Calculated properties

uncovered (110) face of molybdenum, surface Mo atom (bonded to 10 Mo, and to O and C of the adsorbate; 0.1 Å above the adsorbate-free surface's top heavy atom; one of 3 alike) beside intact adsorbed W(CO)6, areal coverage of 0.89 per square nanometer
functional: r²SCAN ΔSCF on r²SCAN+rVV10 geometries
remark: its lab check passed, but had no case like this; partly dissociated, with a bond stretched by over 18%
core-level Mo 3d5/2 binding energy (from the Fermi level, calibrated to one measured line): 227.99 eV
core-level Mo 3d5/2 binding-energy shift (relative to the substrate's own line): 0.10 eV
initial-state part of the Mo 3d5/2 shift (relative to the substrate's own line): 0.22 eV
final-state (screening) part of the Mo 3d5/2 shift (relative to the substrate's own line): -0.12 eV

amorphous In-Ga-Zn oxide (In:Ga:Zn = 2:1:2), Zn atom (bonded to 5 O; 3.64 Å from the defect) at interstitial H (charge -1; as H on metal; nearest metals Ga at 1.7 Å, Ga at 1.8 Å, In at 2.7 Å, Zn at 3.0 Å and Ga at 3.3 Å)
functional: r2SCAN
remark: not checked against measurements; a learned potential made the glass; usually not the lowest form at this charge; without the cell's charged background, about 0.2 eV higher per unit of positive charge; with the core hole its sign may differ
initial-state Zn 1s binding-energy shift (relative to its element's mean in the defect-free film): 0.09 eV
initial-state Zn 1s binding-energy shift (relative to the same atom without the defect): -0.16 eV

a-InGaZnO4 at a low density of 5.24 g/cm³, O atom (neighbours Zn at 1.93 Å (which has 4 O), Zn at 2.09 Å (4 O), In at 2.14 Å (5 O), In at 2.17 Å (5 O); 2.39 Å from the defect) at interstitial H (charge 0; as H on metal; nearest metals Zn at 1.7 Å, Zn at 2.3 Å, Zn at 2.9 Å, Ga at 3.1 Å and In at 3.4 Å)
functional: LAK on r²SCAN geometries
remark: a learned potential made the glass; this form is never the stable one in HSE06
isotropic ¹⁷O hyperfine coupling: -45.8 MHz
principal ¹⁷O hyperfine value (smallest in size): -28.9 MHz
principal ¹⁷O hyperfine value (middle in size): -29.4 MHz
principal ¹⁷O hyperfine value (largest in size): -79.3 MHz

gaseous Ru(CH2CHCH2)2
functional: ωB97M-V//ωB97X-D3(BJ)
energy of the triplet relative to the singlet: 5.4 kJ/mol

SiCl2 adsorbed on silicon (100)-(2×1) terminated with one H per dimer atom, intact molecule, surface coverage 0.85 nm^-2
functional: r²SCAN+rVV10
remark: at best metastable, as a reacted form is lower in r2SCAN+rVV10
net Bader charge on the adsorbate: -0.09 e
vacuum level shift on adsorption: 0.39 eV

In dangling bond (backed by two As and one O) with added H near the interface of HfO2 on In-terminated InAs(001), 0.2 Å below interface 1 on the InAs side, top HfO2/cation-terminated InAs(001) interface
functional: HISS
remark: one site in one model; a lower structure may be missing; not checked against measurements
binding energy (positive if bound) relative to a free H atom (charge 0 before and after): 2.70 eV
binding energy (positive if bound) relative to a free H atom (Fermi level at the VBM of InAs): 1.50 eV
binding energy (positive if bound) relative to a free H atom (Fermi level at mid-gap of InAs): 1.78 eV
binding energy (positive if bound) relative to a free H atom (Fermi level at the CBM of InAs): 2.05 eV

amorphous SiO2 with 4.1 OH per nm², reaction [C7H18NO2Si]* + Ru(tmm)(CO)3 → [C7H18NO2Si]Ru(tmm)(CO)2* + CO (Ru(tmm)(CO)3 = tricarbonyl(trimethylenemethane)ruthenium) at a full inhibitor layer of (3-aminopropyl)triethoxysilane (bound by APTES + H* → SiC7H18NO2* + C2H6O; 1.4 per nm²), less one molecule per cell,, 1.45 nm² cell, gas at 10 Pa
functional: transition-state theory on HSE06-D3(BJ)//r²SCAN+rVV10
remark: not checked against measurements; an unconfirmed saddle; one patch of a glass that a learned potential made; the slab has a lower form; with estimated vibrations
log10 of the rate constant of the reaction from the adsorbed state in s⁻¹ (250 °C): -11.7

CoSi2(111) without adsorbates, its outer trilayer consisting of one Co plane between two Si planes, surface Si atom (bonded to 3 Co and Si, and to C of the adsorbate; level with the adsorbate-free surface's top heavy atom; one of 2 alike) beside intact adsorbed C2H2, areal coverage of 0.91 per square nanometer
functional: PBEsol ΔSCF on r²SCAN+rVV10 geometries
remark: its lab check passed, but had no case like this
core-level Si 2p3/2 binding energy (from the Fermi level, calibrated to one measured line): 99.21 eV
core-level Si 2p3/2 binding-energy shift (relative to the substrate's own line): -0.36 eV

LaF3(0001), reaction La* + F* + HCl(g) → LaCl* + HF(g) at a top La atom (originally bonded to 9 F), 1.33 nm² cell
functional: ωB97M-V//r²SCAN+rVV10
remark: not checked against measurements
reaction energy of the ligand's uptake: -0.22 eV

CH2C(O)CHCO/Cu(111) adsorption system
functional: optB88-vdW//rev-vdW-DF2
remark: the same calculation in rev-vdW-DF2 missed its lab check
formation energy (against CH4(g), H2O(g) and H2(g)): 6.16 eV

SiHI3* → SiI3* + H* on the Si-terminated NbSi2(10-12) surface
functional: harmonic transition-state theory on optB88-vdW//rev-vdW-DF2
remark: the same calculation in rev-vdW-DF2 missed its lab check on barriers; an adsorbate has partly split; the path may rise further; only an estimate, as no saddle converged
log10 of the forward rate constant in s⁻¹ (200 °C): 9.7
log10 of the forward rate constant in s⁻¹ (300 °C): 10.2
log10 of the forward rate constant in s⁻¹ (400 °C): 10.6

beta-gallium oxide, Ge_Ga, Ga_tet site, +1 charge state
functional: r2SCAN
on-site force constant of Ge (softest direction): 31.3 eV/Å²
on-site force constant of Ge (intermediate direction): 38.8 eV/Å²
on-site force constant of Ge (stiffest direction): 40.3 eV/Å²

pseudomorphic Co on bare TiC(100)
functional: rev-vdW-DF2
remark: the same calculation in r2SCAN+rVV10 missed its lab check on wetting
energy per atom to add monolayer 1 from the unstrained bulk metal (negative if it wets): 1.19 eV
energy per atom to add monolayer 2 from the unstrained bulk metal: -0.40 eV
energy per atom to add monolayer 3 from the unstrained bulk metal: 0.33 eV
change in surface energy from the first monolayer, against the bulk metal: 2.04 J/m²
binding energy per atom of the first monolayer against free atoms (positive if bound): 3.98 eV

AlN(10-10)-supported Ag_4 cluster (bare support), not reacted with the substrate
functional: HSE06+D3(BJ)//r²SCAN+rVV10
remark: the same calculation in r2SCAN+rVV10 missed its lab check
energy of the heaped or upright form less the flat-lying form: 0.60 eV

WF4/W(110) adsorption system
functional: detailed balance with unit sticking on optB88-vdW//rev-vdW-DF2
remark: the same calculation in rev-vdW-DF2 missed its lab check on binding energies
log10 of the desorption rate constant in s⁻¹ (200 °C): -27.8
log10 of the desorption rate constant in s⁻¹ (300 °C): -19.9
log10 of the desorption rate constant in s⁻¹ (400 °C): -14.4

rutile TiO2 with 2 Ti replaced by Ga and 2 O by Cl in a supercell of 8 formula units, most stable configuration found, cell and ions fully relaxed, Cm symmetry
functional: PBEsol
remark: not checked against measurements
lowest zone-center optical phonon (24-atom cell, no LO-TO splitting): 79 cm-1
highest zone-center optical phonon (24-atom cell, no LO-TO splitting): 811 cm-1

a 5-atom Ru cluster on bare monoclinic ZrO2(-111), lowest form found, unreacted with the surface
functional: PBEsol
remark: the same calculation in r2SCAN+rVV10 missed its lab check; rests on an intact structure that is metastable against reacting with the surface
binding energy per atom against isolated adatoms (positive if bound): 1.60 eV
energy to detach one atom as an isolated adatom: 2.83 eV

surface reaction CH2CH2I(ads) + O(ads) → CH2ICH(ads) + OH(ads) on Ru(0001)
functional: harmonic transition-state theory on RPBE//rev-vdW-DF2
remark: only an estimate, as no saddle converged; a reactant or product has no intact minimum
log10 of the backward rate constant in s⁻¹ (300 °C, per site at unit coverages): 9.8

Pca2_1 HfO2 (011) slab in vacuum (8 cation layers), bulk P along [001], NH-substituted surfaces (1 O replaced per 37 Å² on each)
functional: r²SCAN+rVV10
remark: not checked against measurements; it may have no barrier to the lower form; only metastable
mean bond length of O bound to 2 cations (at the polarization's negative face): 2.04 Å
mean Bader charge of O bound to 2 cations (at the polarization's negative face): -1.30 e
mean bond length of O bound to 3 cations (at the polarization's negative face): 2.11 Å
mean Bader charge of O bound to 3 cations (at the polarization's negative face): -1.31 e
mean bond length of OH bound to 2 cations (at the polarization's negative face): 2.20 Å
mean Bader charge of OH bound to 2 cations (at the polarization's negative face): -0.71 e

amorphous 2:1:1 indium-gallium-zinc oxide, Zn atom (bonded to 4 O at 1.92 to 2.13 Å), non-defective cell, melt-quench realization 3
functional: HSE06 on r²SCAN geometries
remark: such values missed their lab check; a learned potential made the glass
quadrupole coupling C_Q of ⁶⁷Zn: 21.1 MHz

periclase (magnesium oxide), H_i, ground-state configuration in each charge state
functional: HSE06
remark: not checked against measurements
change in formation energy at a hydrostatic volume change of -1.5% (charge -1, Fermi level at the valence band top): 178 meV
change in formation energy at a hydrostatic volume change of +1.5% (charge -1, Fermi level at the valence band top): -175 meV
change in formation energy at -2% biaxial strain in the (001) plane in the most favourable orientation (charge -1, Fermi level at the valence band top): 202 meV
change in formation energy at +2% biaxial strain in the (001) plane in the most favourable orientation (charge -1, Fermi level at the valence band top): -403 meV
change in formation energy at -1% strain under uniaxial stress along [110] in the most favourable orientation (charge -1, Fermi level at the valence band top): 39 meV
change in formation energy at +1% strain under uniaxial stress along [110] in the most favourable orientation (charge -1, Fermi level at the valence band top): -126 meV

bare TiN(100), ethanol adsorbed, 1.16 nm² cell
functional: rev-vdW-DF2//r²SCAN+rVV10
remark: not checked against measurements
molecular adsorption energy (negative if bound): -0.77 eV

ZnO (P63mc) with Y on 6.25% of the Zn sites (2.6×10²¹ cm⁻³), periodic array of neutral dopants, at the undoped r2SCAN lattice, no spin-orbit coupling
functional: HSE06 on r²SCAN geometries
remark: not checked against measurements
shift on doping of the lowest level into which the valence band edge splits: -0.611 eV
spectral weight of the lowest level into which the valence band edge splits: 7 %
shift on doping of the second-lowest level into which the valence band edge splits: -0.019 eV
spectral weight of the second-lowest level into which the valence band edge splits: 77 %

one oxygen atom introduced into the amorphous Ru72B28 structure, averaged over cells, tunneling neglected
functional: RPBE + harmonic transition-state theory on rescaled r²SCAN geometries and vibrations
remark: not checked against measurements; leaves out a cell with no converged saddle; for H in metallic glasses such barriers are mostly above the measured ones; a learned potential made the glass; may be off by several orders of magnitude
log10 of the diffusivity in m²/s (25 °C): -31.1
log10 of the diffusivity in m²/s (100 °C): -26.3
log10 of the diffusivity in m²/s (400 °C): -17.6

aqueous-phase hydrolysis of the Mo-O linkage by H3O⁺ in the MoO2(OH)-OMoO2OH cluster representing MoO3, 1 M etchant, +3 explicit H2O, hydrolytic cleavage
functional: PBE0-D3(BJ)/SMD//B3LYP-D4
remark: this method missed its lab check; in ωB97M-V/SMD it lies below a neighboring minimum, so is no barrier from that side; probably too high, as the hydronium must stay beside the bond; includes the metal's uptake of water; the metal may hold too few waters; forms with a further bridge, which can be much lower, were left out
Gibbs energy of the transition state relative to the separated reactants (Mo-O breaks, 25 °C): 48.6 kJ/mol

reaction CoF2(g) + e⁻ → CoF(g) + F⁻(g)
functional: CCSD(T)//ωB97X-D3(BJ)
remark: not checked against measurements; a ground state's spin is unsure
thermochemical threshold energy at 0 K: 2.19 eV

hydroxylated bixbyite Y2O3(111) surface with 3.1 bridging OH groups per nm², C atom (in C3H9Si; bonded to 3 H and Si; one of 3 alike) of the adsorbed product of the step O-H* + SiMe3(NMe2) → O-SiMe3* + HNMe2, areal coverage of 0.52 per square nanometer
functional: HSE06 ΔSCF on r²SCAN+rVV10 geometries
remark: its lab check passed, but had no case like this; the product may have lower forms
core-level C 1s binding energy (from the vacuum level of the adsorbate-free surface, calibrated to one measured line): 288.82 eV

a-In-Zn-O (cation ratio In:Zn = 1:1), Zn atom (bonded to 5 O at 1.96 to 2.25 Å), non-defective cell, melt-quench realization 3
functional: LAK on r²SCAN geometries
remark: such values missed their lab check; a learned potential made the glass
quadrupole coupling C_Q of ⁶⁷Zn: -17.5 MHz

gas-phase reaction SnMe3(tBu) → SnHMe3 + Me2C=CH2
functional: ωB97M(2)//PBE0-D3(BJ)
remark: not checked against measurements
reaction enthalpy at 298 K: 88.1 kJ/mol

aqueous cleavage of the Hf-O bond of Hf(OH)3-OSi(OH)3 (a cluster model of a silicate of Hf) by water, hydrolytic cleavage in neat water with 3 additional explicit waters
functional: ωB97M-V/SMD//B3LYP-D4
remark: this method missed its lab check; includes the metal's uptake of water; the metal may hold too few waters; forms with a further bridge, which can be much lower, were left out
Gibbs energy of the reactant complex relative to the separated reactants (25 °C): -45.5 kJ/mol
Gibbs energy of the transition state relative to the separated reactants (Hf-O breaks, 25 °C): 9.0 kJ/mol
Gibbs energy of the product complex relative to the separated reactants (25 °C): -26.9 kJ/mol

anatase-phase TiO2 with 2 Ga substituted for Ti and 1 O atom removed in a cell of 16 formula units, lowest-energy arrangement identified, zero stress, space group P2/m
functional: DD-PBE0 on r²SCAN+rVV10 geometries
remark: not checked against measurements; its symmetry isn't settled
calculated band gap: 3.87 eV

tetragonal P42/nmc phase of HfO2 with 1.56% of the O sublattice left vacant without charge compensation, epitaxially constrained to the polar phase's 0% biaxially strained (001) plane, in its own most stable orientation, Hf32O63 cell
functional: r²SCAN+rVV10
remark: this method missed its lab check; functionals disagree widely
mean static permittivity (at fixed strain): 84.0
static permittivity normal to the film (at fixed strain, with its fourfold axis in the film's plane): 120.4
lowest principal static permittivity (at fixed strain): 16.7
middle principal static permittivity (at fixed strain): 114.8
highest principal static permittivity (at fixed strain): 120.5